According to RPBE, intergranular diffusion of nitrogen along the Σ3(112)[1-10] symmetrical tilt boundary of bcc tantalum (remark: the same calculation in r2SCAN missed its lab check) has a diffusion activation energy along [1-10], including any defect formation of 1.84 eV, a diffusion activation energy along [11-1], including any defect formation of 1.82 eV, a minimum activation energy over directions, referenced to bulk diffusion of 0.43 eV and a ΔQ + E_seg for the direction of lowest activation energy, with ΔQ = Q_gb − Q_bulk of 0.05 eV.
At the RPBE level, diffusion of Nb along the fcc Rh Σ5 (210)[001] symmetric tilt GB (remark: the same calculation in r2SCAN missed its lab check) shows a diffusion activation energy along [001], including any defect formation of 1.98 eV, a diffusion activation energy along [1-20], including any defect formation of 2.22 eV, a minimum activation energy over directions, referenced to bulk diffusion of -1.45 eV and a ΔQ + E_seg for the direction of lowest activation energy, with ΔQ = Q_gb − Q_bulk of -1.53 eV.